{"compound": "rhombohedral BaCdZn2", "space_group": "R3m", "method": "DFT-HSE06", "formation energy [eV per atom]": -0.18}
{"compound": "monoclinic Al7P6Sb", "space_group": "Cm", "method": "DSH", "computed smallest direct gap [eV]": 1.356}